First-principles data

MgCd2ZnSe4 (I-4), Na on Zn's site by r2SCAN+rVV10, against HSE06's band edges → acceptor ionisation energy (EA − EV) 0.58 eV, deepest defect energy level (above the VBM or below the CBM, whichever is closer) 0.58 eV
Ga2BiP (I-42d), Cr_Ga defect by r2SCAN, against HSE06's band edges → acceptor ionisation energy (EA − EV) 0.44 eV, deepest defect energy level (above the VBM or below the CBM, whichever is closer) 0.00 eV
Bi2Ge2S5 (P-3m1), Cd_Bi defect by a hydrogen-like model (on r2SCAN+rVV10's band mass) (remark: a hydrogen-like estimate) → acceptor ionisation energy (EA − EV) 0.00 eV, deepest defect energy level (above the VBM or below the CBM, whichever is closer) 0.00 eV
ZnSr2S3 (Pnma, No. 62), K replacing Zn by r2SCAN, against HSE06's band edges → acceptor ionisation energy (EA − EV) 0.80 eV
Ga4Sb3As (I-42m), interstitial F by a hydrogen-like model (on r2SCAN+rVV10's band mass) (remark: a hydrogen-like estimate) → acceptor ionisation energy (EA − EV) 0.02 eV, deepest defect energy level (above the VBM or below the CBM, whichever is closer) 0.02 eV
layered perovskite Sr2TiO4, Sc_Ti defect by r2SCAN, against HSE06's band edges → acceptor ionisation energy (EA − EV) 0.71 eV, deepest defect energy level (above the VBM or below the CBM, whichever is closer) 0.71 eV
orthorhombic SnWO4, O_i defect by r2SCAN, against HSE06's band edges → acceptor ionisation energy (EA − EV) 1.55 eV, deepest defect energy level (above the VBM or below the CBM, whichever is closer) 0.54 eV
Bi2Mo3O12 (P21/c), Ag on Bi's site by r2SCAN, against HSE06's band edges → acceptor ionisation energy (EA − EV) 0.71 eV, deepest defect energy level (above the VBM or below the CBM, whichever is closer) 1.07 eV
monoclinic Cu2SiS3 (Cc), Fe on Si's site by r2SCAN, against HSE06's band edges → acceptor ionisation energy (EA − EV) 0.21 eV, deepest defect energy level (above the VBM or below the CBM, whichever is closer) 0.60 eV
Ga3AlP4 (I-42m), Mg on Ga's site by a hydrogen-like model (on r2SCAN's band mass) (remark: a hydrogen-like estimate) → acceptor ionisation energy (EA − EV) 0.07 eV, deepest defect energy level (above the VBM or below the CBM, whichever is closer) 0.07 eV
Ag2(ClO4)(SCN) (C2/c), Cu_i defect by r2SCAN, against HSE06's band edges → acceptor ionisation energy (EA − EV) 2.04 eV, deepest defect energy level (above the VBM or below the CBM, whichever is closer) 2.01 eV
CdI2-type SiS2, Mn_Si defect by r2SCAN+rVV10, against HSE06's band edges → acceptor ionisation energy (EA − EV) 1.91 eV, deepest defect energy level (above the VBM or below the CBM, whichever is closer) 0.31 eV